Q: What does hybrid DFT (HSE06) give for a rhenium-on-titanium substitution in ordered PbZr<sub>0.5</sub>Ti<sub>0.5</sub>O<sub>3</sub> [R3m, #160] (remark: a charge may not be stable)?
A: The 0–0 transition energy for hole capture starting from charge state +1 is 1.99 eV, the reorganisation energy λ for hole capture by a centre of charge +1 is 0.88 eV, the mean phonon energy of the q → q + 1 hole-capture transition with q = +1 is 79 meV, the ΔE<sub>b</sub> (classical, nonradiative hole capture, q = +1) is 0.35 eV, the luminescence band maximum for radiative capture of a hole by the defect with charge +1 is 1.11 eV and the emission bandwidth at 300 K for hole capture by a center of charge +1 is 0.65 eV.